formula, space group, system, method, result
SrAg₂Ge₂, "I4/mmm, #139", -, AM05, calculated energy gap 0.00 eV
ScCu₄Ga, "F-43m, #216", -, PET-OMat-S (machine-learned potential), wavenumber of the lowest-lying optical phonon at the Brillouin zone centre (negative if imaginary) 77.40 1/cm
calcium nitride fluoride, "Fd-3m, #227", -, GGA-PBEsol, V/N 15.0 Å^3/atom
MgCu5, P6/mmm, -, GGA-PBEsol, (ρλ)_ab 10.10 10⁻¹⁶ Ω m²; ρλ figure of merit for c-axis transport 7.891 10⁻¹⁶ Ω m²; νH 0.317; polycrystalline P-wave velocity 5.183 km s⁻¹; polycrystalline transverse sound velocity 2.681 km s⁻¹; elastic Debye temperature θD 375.8 K
EuScZn4, Pmmm, -, r²SCAN, magnetic moment 1.18 μB/atom
FeCoAl₂, "Fm-3m, #225", under an applied pressure of 10 GPa, MS2, V/N 10.9 Å^3/atom
Hf3Zn2CdGa6, C2/m, -, r²SCAN, E_form -0.36 eV atom⁻¹
HfPt₂Au, "P4/mmm, #123", -, r²SCAN, wavenumber of the lowest-lying optical phonon at the Brillouin zone centre (negative if imaginary) 80.00 1/cm